DFT results

## N6Si4Sr in Cm, monoclinic
DFT (r2SCAN) results
energy of formation: -1.33 eV per atom

## Al5Mg6Na5S20Zn4 in Cm, monoclinic
DFT (r2SCAN) results
energy of formation: -1.30 eV per atom